Simulation summary

crystal, space group, system, method, remark, result, observed
tetragonal scandium tin telluride ScSnTe, No. 129, at 1 GPa, r2SCAN-L, -, DOS within ~0.2 eV of E_F 0.489 states/eV per atom, -
monoclinic BiTeS, No. 12, -, rev-vdW-DF2, -, lowest zone-center optical phonon frequency (negative if imaginary) 30.29 cm⁻¹, -
monoclinic RbKCaPbO4, No. 10, -, SevenNet-l3i5 (machine-learned potential), -, bulk elastic modulus 64 GPa, -
orthorhombic Fr2Li2ZnCuPo4, No. 21, -, BLYP, doubtful: it includes the strain energy of another functional's geometry, mixing energy relative to FrLiZnPo2 and FrLiCuPo2 in the I-4m2 structure 7.964 meV per atom, -
monoclinic magnesium niobium oxide Mg5NbO6, No. 12, -, DFT (PBEsol), "doubtful: a missing or small moment may come from starting with too little spin, or none; without LO-TO splitting", highest phonon wavenumber at q = 0 (without LO–TO splitting) 563 cm⁻¹, -
monoclinic Fr3Cs3H2Br4, No. 12, -, DFT (r2SCAN), -, heat of formation -1.45 eV per atom, -
2H-CrS2, No. 194, -, rVV10, -, atomic volume 16.8 A^3/atom, -
tetragonal RuNiCu intermetallic, No. 107, -, DFT (r2SCAN), -, DOS within ~0.2 eV of E_F 1.179 states/eV per atom; average v_F 2.938 10⁵ m/s; orientationally averaged unscreened plasma frequency 5.495 eV; in-plane Drude plasma frequency 5.863 eV; unscreened plasma frequency along c 4.671 eV; orientationally averaged ρλ figure of merit 6.255 10⁻¹⁶ Ω m², -
orthorhombic NiSbO2, No. 20, "+3% uniaxial strain along [100], other dimensions held", DFT (PBEsol), -, DOS within ~0.2 eV of E_F 0.197 states/eV per atom; spin polarisation of the electronic states near the Fermi level -73.58 %; largest atomic spin magnetic moment 0.929 μB; strain energy 5.060 meV per atom; tension-positive uniaxial stress 3.896 GPa, -
rock salt MgSe, No. 225, -1% uniaxial strain along [111], RS-DDH, -, calculated energy gap 2.71 eV, "unstrained MgSe (zincblende, F-43m): band gap = 4.0 eV"
orthorhombic Si2CGe, No. 42, -, SevenNet-0 (machine-learned potential), -, atomic volume 16.6 A^3/atom, -
tetragonal barium calcium magnesium oxide BaCa2MgO, No. 123, -, hybrid DFT (HSE06), -, bulk elastic modulus 34 GPa, -
Sc2Se2Te, Immm, "+1.5% biaxial strain in the (100) plane, other dimensions held", WC, -, calculated smallest direct gap 1.188 eV, -
ferroelectric LiNbO3, No. 161, at 3 GPa, rMS-RPBEl, -, calculated energy gap 3.89 eV, LiNbO3 (R3c) at ambient pressure: band gap = 4.0 eV (approximate)
trigonal indium aluminum phosphide In5AlP6, No. 156, -, DFT (r2SCAN), -, mass per unit volume 4.383 g/cc; average nearest-neighbor distance ⟨d_NN⟩ 2.505 angstrom; lattice parameter a 4.116 angstrom; c-axis lattice parameter 20.32 angstrom; average P-site bond length (4 nearest neighbors) 2.528 angstrom, -
Ca4Au4AsP3, Fmm2, -, HISS, -, atomic volume 21.5 A^3/atom, -